Simulation summary

crystal	case	theory	remark	nuclear quadrupole coupling constant C_Q of ¹⁷O [MHz]
amorphous In-Zn mixed oxide with a molar In-to-Zn ratio of 5:1	O atom (bonded to 3 In; 2.78 Å from the defect) at an O vacancy holding one H (charge +1; as H on metal; the missing O was bonded to 4 In; nearest metals In at 2.0 Å, In at 2.2 Å, In at 2.8 Å, In at 3.0 Å and In at 3.6 Å)	LAK on r²SCAN geometries	such values missed their lab check; a learned potential made the glass; the sign means little, as η is near 1	4.47